Computed values

Within DFT-r2SCAN, a dilute Sr solute in Hf5ZrN6 [C2/m] is found to have a dissolution energy of strontium of 0.07 eV, an enthalpy of solution of Sr at saturation of 0.98 eV and a Sr solute misfit volume ΔV of 7.7 Å^3. Sr as a dilute alloying solute in Ti₈C₂N [C2/m, #12] was studied in DFT-r2SCAN, where its dissolution energy of strontium equals 4.22 eV, its enthalpy of solution of Sr at saturation equals 4.22 eV and its Sr solute misfit volume ΔV equals 11.9 Å^3.